Within r²SCAN, CuIrZr (#63) is found to have a density of states within about 0.2 eV of the Fermi energy of 0.572 states/eV per atom.
a (110)-oriented Zn2Au2Mg3 surface (#65) (11.9 Å thick layer) was studied in DFT-LDA, where its density of states within about 0.2 eV of the Fermi energy equals 0.370 states/eV per atom.
The (001) surface of ZrTaC2 (P4/nmm) (9.1 Å film) was studied in r²SCAN, where its density of states within about 0.2 eV of the Fermi energy equals 0.264 states/eV per atom.
Within GGA-PBEsol, AlInCr4C2 (#187) is found to have a density of states within about 0.2 eV of the Fermi energy of 0.888 states/eV per atom, an arithmetic mean of the Voigt and Reuss shear moduli of 124.2 GPa, an E_VRH of 305.9 GPa, a stiffness matrix element C11 of 358.2 GPa, a stiffness matrix element C12 of 94.61 GPa and a stiffness matrix element C13 of 114.7 GPa.
Within MS-PBEl, the (010) surface of Mg2Pd3Zn4 (C2/m) (5.9 Å film) is found to have a density of states within about 0.2 eV of the Fermi energy of 0.385 states/eV per atom.
a (010)-oriented InWO4 surface (#65) (3.5 Å thick layer) was studied in HSE, where its density of states within about 0.2 eV of the Fermi energy equals 0.477 states/eV per atom.
Within DFT-LDA, a film, in (110) orientation, of CuTiZr2 (≈11 Å thick, Cu → Au substitution at the outermost Cu sites) is found to have a density of states within about 0.2 eV of the Fermi energy of 1.168 states/eV per atom.
Within HSE, a (100)-oriented YLaMg surface (#107) (9.4 Å thick layer) is found to have a density of states within about 0.2 eV of the Fermi energy of 0.697 states/eV per atom.
ScSmSi (#139) was studied in GGA-PBEsol, where its density of states within about 0.2 eV of the Fermi energy equals 4.120 states/eV per atom, its spin polarisation near the Fermi level equals 91.40 % and its largest local magnetic moment (spin contribution) equals 5.639 Bohr magnetons.
a (110)-oriented Cr3W2V surface (#123) (8.4 Å thick layer) was studied in HSE, where its density of states within about 0.2 eV of the Fermi energy equals 0.536 states/eV per atom.
Within HSE, a (100)-oriented InAuPd4 surface (#12) (8.4 Å thick layer) is found to have a density of states within about 0.2 eV of the Fermi energy of 0.341 states/eV per atom.
Within DFT-LDA, a (100)-oriented GaRuMg surface (#38) (14.7 Å thick layer) is found to have a density of states within about 0.2 eV of the Fermi energy of 0.471 states/eV per atom.
Within GGA-PBEsol, a (010)-oriented SnCu2Ca2 surface (#15) (11.2 Å thick layer) is found to have a density of states within about 0.2 eV of the Fermi energy of 0.404 states/eV per atom.
The (010) surface of Ag2AsS3 (Imm2) (17.1 Å film) was studied in r2SCAN+D3(BJ)-ATM, where its density of states within about 0.2 eV of the Fermi energy equals 0.345 states/eV per atom.
CuCo (#166) was studied in HISS (remark: doubtful: the cells may be in different spin or electronic states, so their differences needn't come from the stated change), where its density of states within about 0.2 eV of the Fermi energy equals 0.314 states/eV per atom and its spin polarisation near the Fermi level equals -35.22 %.
An isolated sheet of ReMoSe4 (#59) (layer count 1) was studied in r2SCAN+SOC, where its density of states within about 0.2 eV of the Fermi energy equals 0.459 states/eV per atom.
a (110)-oriented GaMnB surface (#65) (8.3 Å thick layer) was studied in HSEsol, where its density of states within about 0.2 eV of the Fermi energy equals 0.278 states/eV per atom, its spin polarisation near the Fermi level equals -25.09 % and its largest local magnetic moment (spin contribution) equals 3.270 Bohr magnetons.
a (100)-oriented Ru2SmSi2 surface (#139) (4.2 Å thick layer) was studied in PBEsol+SOC, where its density of states within about 0.2 eV of the Fermi energy equals 2.332 states/eV per atom, its largest local magnetic moment (spin contribution) equals 5.386 Bohr magnetons and its maximum absolute local orbital moment equals 1.893 Bohr magnetons.
Within HSE, a (010)-oriented SnTi3 surface (#63) (10.4 Å thick layer) is found to have a density of states within about 0.2 eV of the Fermi energy of 0.859 states/eV per atom.
a (100)-oriented CoIr4Ru4 surface (#139) (8.0 Å thick layer) was studied in r²SCAN, where its density of states within about 0.2 eV of the Fermi energy equals 1.145 states/eV per atom, its spin polarisation near the Fermi level equals -10.51 % and its largest local magnetic moment (spin contribution) equals 1.785 Bohr magnetons.
Within r²SCAN, a (001) film of ScHfAg (about 12 Å thick ({001} on the underlying tetragonal axes), with Y for the outermost Sc) is found to have a density of states within about 0.2 eV of the Fermi energy of 1.311 states/eV per atom.
a (010)-oriented CoRuTi2Si2 surface (#31) (12.2 Å thick layer) was studied in HSE, where its density of states within about 0.2 eV of the Fermi energy equals 0.445 states/eV per atom.
The (110) surface of NbMo2 (I4/mmm) (11.2 Å film) was studied in r²SCAN (remark: doubtful), where its density of states within about 0.2 eV of the Fermi energy equals 0.663 states/eV per atom.
Within HSE, a (10-10)-oriented SnPtY surface (#189) (12.9 Å thick layer) is found to have a density of states within about 0.2 eV of the Fermi energy of 0.413 states/eV per atom.
Within r²SCAN, a (001)-oriented Ti4TaC5 surface (#87) (8.7 Å thick layer) is found to have a density of states within about 0.2 eV of the Fermi energy of 0.196 states/eV per atom.
Within vdW-DF-cx, a (100)-oriented Sr2O5I surface (#5) (4.5 Å thick layer) is found to have a density of states within about 0.2 eV of the Fermi energy of 0.339 states/eV per atom.
Within r2SCAN+rVV10, NiTa2S4 (#164) is found to have a density of states within about 0.2 eV of the Fermi energy of 0.349 states/eV per atom and a spin polarisation near the Fermi level of -18.99 %.
Within HSE, a (001)-oriented Sn2RhCa surface (#63) (14.9 Å thick layer) (remark: doubtful) is found to have a density of states within about 0.2 eV of the Fermi energy of 0.346 states/eV per atom.
NiPdFe2 (#139) was studied in r²SCAN, where its density of states within about 0.2 eV of the Fermi energy equals 0.598 states/eV per atom, its average band velocity magnitude at E_F equals 4.982 10⁵ m/s, its spin polarisation near the Fermi level equals -55.92 %, its arithmetic mean of the Voigt and Reuss shear moduli equals 67.91 GPa, its E_VRH equals 181.4 GPa and its stiffness matrix element C11 equals 219.9 GPa.
Within r2SCAN+rVV10, the (001) surface of Au3O4 (P21/c) (8.1 Å film) is found to have a density of states within about 0.2 eV of the Fermi energy of 0.859 states/eV per atom.
Within r²SCAN, ZnBa (#194) is found to have a density of states within about 0.2 eV of the Fermi energy of 0.797 states/eV per atom.
Within mBEEF, the (100) surface of Sc2BiO (P4/nmm) (10.5 Å film) is found to have a density of states within about 0.2 eV of the Fermi energy of 0.544 states/eV per atom.